1. Y<sub>8</sub>ON [#2], 2 + 2 superlattice: r2SCAN average distance from N to its 4 nearest neighbors 2.190 Å